DFT results

r²SCAN+rVV10 run on t-ZrO2 (P42/nmc), epitaxial constraint: polar phase (101), biaxial strain +2%, orientation chosen by lowest energy for this phase (remark: this method missed its lab check) finished: mean static permittivity (at fixed strain) = 47.5, static permittivity normal to the film (at fixed strain, with its fourfold axis at about 45° to the film's normal) = 38.4, lowest principal static permittivity (at fixed strain) = 17.5, middle principal static permittivity (at fixed strain) = 60.2, highest principal static permittivity (at fixed strain) = 64.8